First-principles data

tetragonal LiSrN in P4_2/mmc, #131 by r²SCAN → r2SCAN-calculated ε_inf 5.85